Formula	Symmetry	System	Method	Remark	Result
a-In-Ga-O (cation ratio In:Ga = 1:1)	-	Ga atom (bonded to 4 O; 3.81 Å from the defect) at an O vacancy (charge +2; the missing O was bonded to 3 Ga; nearest metals Ga at 2.0 Å, Ga at 2.2 Å, Ga at 2.3 Å, Ga at 3.2 Å and In at 3.5 Å)	HSE06 on r2SCAN geometries	such values missed their lab check; a learned potential made the glass	⁷¹Ga NMR quadrupolar coupling parameter C_Q -11.1 MHz
anatase TiO2	-	Cr_Ti center, spin magnetic moments of 2 and 1 μB in charge states +2 and +1, respectively	DD-r2SCAN + one-dimensional multiphonon theory with HSE06 coupling	the same atoms are lower as another defect; the spin is unsure; the host also self-traps holes; from an extrapolated curve; such values missed their lab check badly, and real capture can be far faster	direct non-radiative multiphonon capture cross-section for holes at room temperature, defect initially in charge state +1 1e-15 cm²
amorphous In-Ga-Zn oxide (In:Ga:Zn = 3:1:2)	-	O atom (neighbours Zn at 1.95 Å (which has 4 O), Zn at 2.07 Å (4 O), In at 2.18 Å (5 O), In at 2.22 Å (5 O)), defect-free, quenched sample 6, 1 eV broadening, energy scale calibrated to ZnO's measured peak	r2SCAN with a full core hole	such values missed their lab check; a learned potential made the glass	oxygen K-edge photoabsorption onset (defined by σ reaching 0.25 Mb) 531.58 eV; absorption-weighted mean photon energy ⟨E⟩ at the O K edge from 528 to 548 eV 538.35 eV; energy of the 1st of 3 peaks in the oxygen K-edge X-ray absorption spectrum 535.4 eV; O K-edge XAS peak position (peak 2 of 3) 538.1 eV; hν at O K-edge XAS peak 3 of 3 546.0 eV
HfO2:(Sr,Nb) in the polar Pca2₁ phase, on 6.25% and 12.5% of cation sites respectively	-	fully relaxed, single Hf26Nb4Sr2O64 SQS	PBEsol	not checked against measurements	a lattice parameter 5.244 Å; lattice parameter b 5.032 Å; unit-cell edge c 5.086 Å
the gas-phase abstraction Rh(MeCp)(chd) + O → Rh(cyclo[CH2CHCHCHCHCH])(MeCp) + OH	-	chd: 1,3-cyclohexadiene	PW6B95-D3(BJ)//ωB97X-D3(BJ)	the same calculation in ωB97M-V missed its lab check on transition metals' reaction enthalpies	ΔrH(298 K) -92.6 kJ mol⁻¹
SiH2Cl2* dissociation to SiH2Cl* + Cl* over Cl-precovered (8.0 nm⁻²), Si-terminated tetragonal WSi2(112)	-	1.24 nm² surface supercell	harmonic transition-state theory on rev-vdW-DF2	this method missed its lab check on clean surfaces' barriers; the surface itself rearranges; the layer rearranges into a lower form than its reference; the layer has a lower arrangement that the search missed; the barrier may be too high, as the path starts above the reactants' lowest state; counts from the reactant's rearranged layer; the top may be too high, as its layer is in a higher form than the reactant's; may include a further rebuilding of the surface	base-10 logarithm of the forward reaction rate constant in s⁻¹ at 200 °C -11.4; base-10 logarithm of the forward reaction rate constant in s⁻¹ at 300 °C -7.3; base-10 logarithm of the forward reaction rate constant in s⁻¹ at 400 °C -4.4
Co(EtCp)2 adsorbed on Si-terminated CoSi2(111) precovered with 2.7 N(CH3)2 per nm²	-	1.49 nm² surface supercell	r2SCAN+rVV10//rev-vdW-DF2	the same calculation in rev-vdW-DF2 missed its lab check on clean surfaces	adsorption energy, with more negative values meaning stronger binding -1.47 eV
reaction Ni(CH2CHCH2)Cp(g) + 16 N2O(g) → Ni(s) + 8 CO2(g) + 5 H2(g) + 16 N2(g)	-	-	CCSD(T) with measured sublimation enthalpies	-	enthalpy of reaction at 298 K -48.84 eV
the aqueous cleavage of the Si-O bond of SiF3-OH by H2PO4⁻	-	3 further explicit waters, etchant at 1 mol/L, associative path	ωB97M-V/SMD//B3LYP-D4	this method missed its lab check; the change with temperature is unreliable	Δ‡G at 80 °C (greatest increase from the reactants or any preceding local minimum) 42.9 kJ mol⁻¹; lg(k/s⁻¹) per bond from Eyring theory at 80 °C and c(etchant) = 1 mol/L 6.5; Δ‡G at 160 °C (greatest increase from the reactants or any preceding local minimum) 46.8 kJ mol⁻¹; lg(k/s⁻¹) per bond from Eyring theory at 160 °C and c(etchant) = 1 mol/L 7.3
Zr interstitial in a-Si3N4	-	charge state 0, averaged over the lowest-energy site in each cell	r²SCAN	this method missed its lab check; a learned potential made the glass; the guest binds to a flaw of the glass in some cells	NN distance around Zr 2.12 Å
wurtzite GaN	P63mc	As on N's site next to Mg on Ga's site, charge 0, spin 1/2, about C3v symmetry, nucleus: N with 4 Ga at 1.94 to 1.96 Å, 3.32 Å from the atom with the most spin, mean of 3 alike	DD-PBE0 on HSE06 geometries	-	¹⁴N isotropic hyperfine coupling constant 5.70 MHz; axial part b of the ¹⁴N hyperfine interaction (A∥ = a_iso + 2b) 2.43 MHz; CQ(¹⁴N) 0.41 MHz; Voronoi atomic spin population ρ 0.045 electrons
clean AlN(10-10)	-	reaction NH2N(CH3)2(g) → NH2* + N(CH3)2* (dissociative adsorption; NH2 goes to the N atom and N(CH3)2 to the Al atom) at two top atoms that face each other across a trough (bare Al and bare N), 1.23 nm² cell	r2SCAN+rVV10	-	ZPE correction to the activation energy relative to the adsorbed state -0.17 eV; ZPE(TS) − ZPE(separated reactants) -0.07 eV; ZPE correction to the pre-reaction adsorption energy 0.10 eV; zero-point energy correction to ΔE_rxn (separated reactants → product) -0.05 eV
amorphous Ga-Zn oxide (Ga:Zn = 1:2)	-	Zn atom (neighbours O at 1.94, 1.98 and 2.02 Å; H at 1.60 Å; nearest metal Zn at 2.65 Å; 1.6 Å from the defect) at an O vacancy holding one H (charge -1; as H on metal; the missing O was bonded to 1 Ga and 2 Zn; nearest metals Zn at 1.3 Å, Zn at 2.0 Å, Ga at 2.7 Å, Ga at 3.2 Å and Ga at 3.4 Å)	LAK ΔSCF on r2SCAN geometries	not checked against measurements; a learned potential made the glass; metals trap two of the electrons, and in HSE06 such forms are almost never as stable as charge +1; without the cell's charged background, about 0.2 eV higher per unit of positive charge	EB(Zn 2p) − ⟨EB(Zn 2p, defect-free film)⟩ 0.08 eV
gaseous GaMe3(SMe2)	-	name: (dimethyl sulfide)trimethylgallium	G0W0@ωB97X-D3(BJ)//ωB97X-D3(BJ)	not checked against measurements	binding energy of occupied level 2 counted down from the HOMO, degenerate levels counted once 9.7 eV; binding energy of occupied level 3 counted down from the HOMO, degenerate levels counted once 11.9 eV; binding energy of occupied level 4 counted down from the HOMO, degenerate levels counted once 13.0 eV; binding energy of occupied level 5 counted down from the HOMO, degenerate levels counted once 13.4 eV; binding energy of occupied level 6 counted down from the HOMO, degenerate levels counted once 13.6 eV; binding energy of occupied level 7 counted down from the HOMO, degenerate levels counted once 15.1 eV
an extra Ge atom in amorphous Ru70Ta30	-	relaxed from the largest voids, mean over sites	r²SCAN	not checked against measurements; a learned potential made the glass; other atoms move most in some hops	saddle-point solution energy of the lowest-barrier hop vs. bulk Ge 0.84 eV
amorphous In-Ga oxide (In:Ga = 2:1)	-	O atom (bonded to 3 In and 1 Ga; to 2 In and 1 Ga without the defect; 2.65 Å from the defect) at an O vacancy holding one H (charge -1; as H on metal; the missing O was bonded to 1 In and 2 Ga; nearest metals In at 1.7 Å, Ga at 1.9 Å, Ga at 2.4 Å, In at 3.2 Å and Ga at 3.4 Å)	HSE06 on r2SCAN geometries	such values missed their lab check; a learned potential made the glass; it may ionize in a larger cell; metals trap two of the electrons, and in HSE06 such forms are almost never as stable as charge +1	C_Q (e²qQ/h) of ¹⁷O 2.85 MHz
zinc-blende SiGe	F-43m	Au on Si's site, an ordered alloy, net spin 2 μB at charge +1 and 1 μB at charge 0	DD-r2SCAN	the spin is unsure; a lower electronic state was found; from an extrapolated curve; such barriers missed their lab check, and real ones can be far lower	classical activation energy for electron capture at charge +1, from the CC diagram 1.52 eV; height of the crossing point above the initial-state minimum in the configuration coordinate diagram, hole capture at q = 0 0.02 eV
H-Ge(111) surface with each top Ge atom singly terminated	-	etch step (*Ge)GeF3 + HF(g) → *GeH + GeF4(g) (HF breaking the last Ge-Ge back bond), 1.25 nm² supercell	r2SCAN+rVV10	-	zero-point energy correction to the barrier relative to the adsorbed reactant -0.14 eV; change in zero-point energy from the separated reactants to the transition state -0.08 eV; zero-point energy correction to the adsorption energy prior to reaction 0.06 eV; ZPE correction to the reaction energy (separated reactants → separated products) 0.00 eV
SiF2I(ads) → SiF2(ads) + I(ads) on Si-terminated Mo5Si3(110)	-	-	r2SCAN+rVV10//rev-vdW-DF2	not checked against measurements	energy change of the surface reaction, each species adsorbed on its own -1.06 eV
the reaction CC(O)CHC(O)O* → OC(O)CHCO* + C* on Pt(111)	-	-	RPBE//rev-vdW-DF2	not checked against measurements	energy change of the surface reaction, each species adsorbed on its own -0.61 eV
oxygen interstitial close to the amorphous HfO2/amorphous InGa3Zn2O8 interface	-	5.9 Å into the amorphous InGa3Zn2O8 from interface 1, bonded to 1 Ga + 1 O + 1 Zn at charge 0, bonded to 3 Ga at charge -2	r²SCAN	one site in one model; shallow levels aren't counted; includes a wider rearrangement of the stack; its depth differs with its charge	stable charge state at the a-InGa3Zn2O8 VBM 0.00 e; thermodynamically stable charge state for EF at the a-InGa3Zn2O8 CBM -2 e
short-circuited TiN(111)/Hf0.5Zr0.5O2(001)/TiN(111) capacitor with a polar Pca2_1 film and Ti-terminated electrodes	-	8 cation planes thick, ordered alloy, rock-salt TiN strained to fit the film, abrupt single-domain model, polarization counted from cubic fluorite, with Y in place of all the outermost cations and 1/2 O removed for each outermost cation at its top interface, polarized toward the top interface	PBEsol with a finer k-mesh on r2SCAN+rVV10 geometries	the same calculation in HSE06 missed its lab check	n-type SBH (polarization away from the interface) 0.67 eV; φBn at the interface where P points from the film into the electrode 0.44 eV; Φp (P pointing away from the interface) 3.35 eV; φBp at the interface where P points from the film into the electrode 3.58 eV
C	No. 227	Sn_C-H_i complex, most stable geometry for each charge state	r²SCAN	the pair may not be bound	E(+/0) - E_VBM 2.18 eV; pressure coefficient of the (+1/0) charge transition level with respect to the valence band edge 16 meV/GPa; linear pressure coefficient of E_CBM − ε(+1/0) -10 meV/GPa
Nb4N3	No. 139	Au diffusing by the vacancy mechanism, occupying the Nb lattice site, associated with a missing Nb atom	r²SCAN	this method missed its lab check	activation energy of diffusion at a fixed vacancy concentration 3.23 eV